Simulation summary

Crystal, Space group, System, Functional, Remark, Result
TaSiC2, P3m1, "+2.25% uniaxial strain along [0001], other dimensions held", PBE, -, "density of states within about 0.4 eV of the Fermi level 0.368 states/eV per atom; energy relative to the unstrained cell 6.856 meV/atom; uniaxial stress, positive in tension 7.758 GPa"
Nb2WMoSe8, "Pmm2, No. 25", uniaxial [001] strain of -2.25%, r²SCAN+rVV10, "doubtful: the average over energy may be far from the value at the Fermi level itself, and can even change the other way", density of states within about 0.4 eV of the Fermi level 0.432 states/eV per atom
Zr4Hf3N7, "C2/m, No. 12", "+3% biaxial strain in (001), no Poisson relaxation", r2SCAN, -, "density of states within about 0.4 eV of the Fermi level 0.303 states/eV per atom; energy relative to the unstrained cell 38.78 meV/atom; mean in-plane stress, positive in tension 16.66 GPa"
TiNb3Co8, "P-4m2, No. 115", -, LAK, -, density of states within about 0.4 eV of the Fermi level 0.980 states/eV per atom; spin polarisation near the Fermi level -15.52 %; largest spin moment on one atom 1.754 μB